DFT results

[r²SCAN + T-matrix and Boltzmann transport] 4H-silicon carbide [P63mc], Mg at the C position, 4H phase, quasicubic C site, +2 charge state, spin moment 2 μ_B, Mg displaced from the lattice site, without scattering by free carriers, defect density 1e20 cm⁻³ (remark: this method missed its lab check on dopants that give free carriers; leaves out scattering by the defect's spin or reorientation): mean rate of pure mass-difference scattering of phonons by defects at 2 THz = 0.014 ns⁻¹, mean rate of pure mass-difference scattering of phonons by defects at 3 THz = 0.073 ns⁻¹, mean rate of pure mass-difference scattering of phonons by defects at 4 THz = 0.25 ns⁻¹, mean rate of pure mass-difference scattering of phonons by defects at 6 THz = 1.7 ns⁻¹, mean rate of pure mass-difference scattering of phonons by defects at 8 THz = 8.7 ns⁻¹, mean rate of pure mass-difference scattering of phonons by defects at 12 THz = 8.1 ns⁻¹